{"compound": "Rb2K2Zn2SiGe", "space_group": "Amm2", "method": "PBEsol", "computed bandgap [eV]": 0.39}
{"compound": "(10-10)-oriented YCuIn surface", "space_group": "P-62m, no. 189", "system": "19.3-Å-thick slab", "method": "SG4", "computed bandgap [eV]": 0.00}
{"compound": "(001)-oriented CoNi2Al4 surface", "space_group": "C2/m, no. 12", "system": "12.4-Å-thick slab", "method": "r2SCAN", "computed bandgap [eV]": 0.00}
{"compound": "AgBS2", "system": "(001) film, about 9 Å thick (on the ordered crystal's own axes), with O for the outermost S", "method": "HSE06", "computed bandgap [eV]": 2.89}